LDA gives gamma-nitrogen (at 2 gigapascals) a hole effective mass (harmonic mean over directions) of 4.057 m_0.